{"compound": "atomic H adsorbed on Ru(10-15) precovered with 1.2 dmbd per nm²", "system": "1.69 nm² cell, dmbd: 2,3-dimethylbutadiene", "method": "RPBE//rev-vdW-DF2", "remark": "the same calculation in rev-vdW-DF2 missed its lab check on clean surfaces; the clean surface's cell may differ in width", "change in adsorption energy from the clean surface (positive if weaker) [eV]": -0.04}
{"compound": "IrCl(CO)3* on O-precovered Ir(111), 7.8 O nm⁻²", "system": "1.03 nm² cell", "method": "r2SCAN+rVV10//rev-vdW-DF2", "remark": "the same calculation in rev-vdW-DF2 missed its lab check on clean surfaces; it may split as it lands", "change in adsorption energy from the clean surface (positive if weaker) [eV]": 1.43}
{"compound": "Al(CH3)2Cl on Al/Ni-terminated NiAl(110) with preadsorbed Cp (3.7 nm⁻²)", "system": "1.64 nm² cell", "method": "rev-vdW-DF2", "remark": "this method missed its lab check on clean surfaces; the clean surface's cell may differ in width; it binds differently on the clean surface", "change in adsorption energy from the clean surface (positive if weaker) [eV]": 0.45}
{"compound": "AlCl3 on Al/Ir-terminated IrAl(110) with 9.8 preadsorbed F atoms/nm²", "system": "1.02 nm² cell", "method": "r2SCAN+rVV10//rev-vdW-DF2", "remark": "the same calculation in rev-vdW-DF2 missed its lab check on clean surfaces; the surface itself rearranges; the layer rearranges into a lower form than its reference; an adsorbed state may be short-lived; it may split as it lands; the layer has a lower arrangement that the search missed; the search may have missed a lower arrangement of the layer; may include a further rebuilding of the surface; it binds differently on the clean surface", "change in adsorption energy from the clean surface (positive if weaker) [eV]": -0.31}
{"compound": "HCOO on Cp-precovered Rh(111) (1.3 Cp/nm²)", "system": "1.57 nm² cell", "method": "RPBE//rev-vdW-DF2", "remark": "the same calculation in rev-vdW-DF2 missed its lab check on clean surfaces; the clean surface's cell may differ in width", "change in adsorption energy from the clean surface (positive if weaker) [eV]": -0.02}
{"compound": "HCHO adsorbed on C6H6-precovered Mo(110) with 1.7 C6H6 per nm²", "system": "1.75 nm² cell", "method": "optB88-vdW//rev-vdW-DF2", "remark": "the same calculation in rev-vdW-DF2 missed its lab check on clean surfaces; the clean surface's cell may differ in width", "change in adsorption energy from the clean surface (positive if weaker) [eV]": -0.01}
{"compound": "atomic Cl adsorbed on Co/Si-terminated CoSi(100) precovered with 1.9 (EtCp) per nm²", "system": "1.56 nm² cell", "method": "RPBE//rev-vdW-DF2", "remark": "the same calculation in rev-vdW-DF2 missed its lab check on clean surfaces; the clean surface's cell may differ in width", "change in adsorption energy from the clean surface (positive if weaker) [eV]": -0.10}
{"compound": "SiH2CH3 adsorbed on Si-terminated C54-TiSi2(111) precovered with 1.7 C6H6 per nm²", "system": "1.82 nm² cell", "method": "optB88-vdW//rev-vdW-DF2", "remark": "the same calculation in rev-vdW-DF2 missed its lab check on clean surfaces; the clean surface's cell may differ in width", "change in adsorption energy from the clean surface (positive if weaker) [eV]": -0.06}
{"compound": "Si2H6 adsorbed on Si-terminated IrSi(011) (axes b < a < c) precovered with 2.5 CH2CHCH2 per nm²", "system": "1.57 nm² cell", "method": "r2SCAN+rVV10//rev-vdW-DF2", "remark": "the same calculation in rev-vdW-DF2 missed its lab check on clean surfaces; it may split as it lands; an adsorbed state may be short-lived; it binds differently on the clean surface", "change in adsorption energy from the clean surface (positive if weaker) [eV]": 0.16}
{"compound": "Si2H6 adsorbed on Si-terminated Mo3Si(110) precovered with 5.9 I per nm²", "system": "1.35 nm² cell", "method": "RPBE//rev-vdW-DF2", "remark": "the same calculation in rev-vdW-DF2 missed its lab check on clean surfaces; it may split as it lands; an adsorbate has partly split; it binds differently on the clean surface", "change in adsorption energy from the clean surface (positive if weaker) [eV]": 0.97}
{"compound": "Al(C2H5)3 adsorbed on Al/Rh-terminated RhAl(110) precovered with 5.9 Cl per nm²", "system": "1.01 nm² cell", "method": "RPBE//rev-vdW-DF2", "remark": "the same calculation in rev-vdW-DF2 missed its lab check on clean surfaces; the layer rearranges into a higher form than its reference, and a lower one may exist; it may split as it lands; it binds differently on the clean surface", "change in adsorption energy from the clean surface (positive if weaker) [eV]": 0.91}
{"compound": "atomic H adsorbed on Si-terminated CoSi2(111) precovered with 6.1 Si per nm²", "system": "1.49 nm² cell", "method": "rev-vdW-DF2", "remark": "this method missed its lab check on clean surfaces; the surface itself rearranges; the clean surface's cell may differ in width", "change in adsorption energy from the clean surface (positive if weaker) [eV]": -0.20}
{"compound": "SiH2Cl2 adsorbed on Si-terminated NbSi2(10-12) with 13.7 × 10¹⁴ atoms/cm² of predeposited Si", "system": "1.53 nm² cell", "method": "rev-vdW-DF2", "remark": "this method missed its lab check on clean surfaces; an adsorbed state may be short-lived; the layer has a lower arrangement that the search missed; it binds differently on the clean surface", "change in adsorption energy from the clean surface (positive if weaker) [eV]": 0.50}
{"compound": "H2 adsorbed on Al/Sc-terminated Al3Sc(111) precovered with 4.3 N(CH3)2 per nm²", "system": "1.16 nm² cell", "method": "optB88-vdW//rev-vdW-DF2", "remark": "the same calculation in rev-vdW-DF2 missed its lab check on clean surfaces; it binds differently on the clean surface", "change in adsorption energy from the clean surface (positive if weaker) [eV]": -0.06}
{"compound": "adsorbed MoCl4 on the Si-terminated tetragonal-phase MoSi2(112) slab with a preadsorbed CH3 coverage of 6.5 nm⁻²", "system": "1.24 nm² cell", "method": "r2SCAN+rVV10//rev-vdW-DF2", "remark": "the same calculation in rev-vdW-DF2 missed its lab check on clean surfaces; the surface itself rearranges; the layer rearranges into a higher form than its reference, and a lower one may exist; it may split as it lands; the layer has a lower arrangement that the search missed; may include a further rebuilding of the surface", "change in adsorption energy from the clean surface (positive if weaker) [eV]": 2.03}
{"compound": "SiH3SiH2 adsorbed on I-precovered (6.5 nm⁻²) Si-terminated TaSi2(10-12)", "system": "1.53 nm² cell", "method": "rev-vdW-DF2", "remark": "this method missed its lab check on clean surfaces; the surface itself rearranges; an adsorbed state may be short-lived; the search may have missed a lower arrangement of the layer; the clean surface was searched harder than the layer", "change in adsorption energy from the clean surface (positive if weaker) [eV]": 2.02}
{"compound": "SiHI2 adsorbed on Ni-terminated δ-Ni2Si(100) (axes b < a < c) precovered with 5.7 Cl per nm²", "system": "1.05 nm² cell", "method": "optB88-vdW//rev-vdW-DF2", "remark": "the same calculation in rev-vdW-DF2 missed its lab check on clean surfaces; an adsorbed state may be short-lived", "change in adsorption energy from the clean surface (positive if weaker) [eV]": 0.74}
{"compound": "TiI4* on Al-terminated Al3Ti(110) precovered by CH3* at 7.1 nm⁻²", "system": "1.4 nm² cell", "method": "RPBE//rev-vdW-DF2", "remark": "the same calculation in rev-vdW-DF2 missed its lab check on clean surfaces; the layer has a lower arrangement that the search missed; the search may have missed a lower arrangement of the layer; the layer is metastable; it binds differently on the clean surface", "change in adsorption energy from the clean surface (positive if weaker) [eV]": 1.27}